Computed values

Compound; Space group; experiment; Theory; Remark; Formation energy [eV/atom]
Sn₅Si₁₁; Pm, monoclinic; -; LDA; doubtful: it includes the strain energy of another functional's geometry; 0.16
Cu₆AlSn; Pmm2, orthorhombic; -; PBEsol+D3; doubtful: it includes the strain energy of another functional's geometry; -0.11
Zn₃PAs; Cmme, orthorhombic; -; PBEsol; -; 0.04
manganese disulphide (MnS₂); Pa3̄, cubic; MnS2 (hauerite, Pa-3): formation enthalpy = -223.8 kJ/mol (298 K); LDA; doubtful: it includes the strain energy of another functional's geometry; -0.77
CuVSSe; Pmm2; -; PBEsol; -; -0.43
Pb₃GeSi₆; R3m, rhombohedral; -; r2SCAN+SOC; doubtful: it includes the strain energy of another functional's geometry; 0.33
Ti2Nb2Si3Ge; Pmm2; -; PET-OMAD-S (machine-learned potential); -; -0.48
ZnSeCl; P21/m; -; r2SCAN+D3(BJ); -; -0.83
MgZnPI; P3m1, trigonal; -; PBE+D3; -; -0.51
Sr₂Sn₂Se₃Te₃; Cm, monoclinic; -; PBE; -; -0.85
Li₂Mg₂CO; R3m, rhombohedral; -; r2SCAN; doubtful: it includes the strain energy of another functional's geometry; -0.73
KLaHfRuO₆; F4̄3m, cubic; -; PBEsol; -; -2.56
L12 Fe3Pt; Pm-3m; -; r2SCAN; -; -0.16
YSc₃GaN₅; R3m, rhombohedral; -; PBE; doubtful: it includes the strain energy of another functional's geometry; -1.44
TaNbN2; P-6; -; PBE; doubtful: it includes the strain energy of another functional's geometry; -1.16
WC-type MoN; P-6m2; MoN (phase not stated): formation enthalpy = -70 kJ/mol; PBE+D2; doubtful: it includes the strain energy of another functional's geometry; -0.44